When the Pb 4f7/2 photoelectron line of red lead (Pb3O4) is calculated with HSE06, the binding energy with respect to the top of the valence band is 134.79 eV.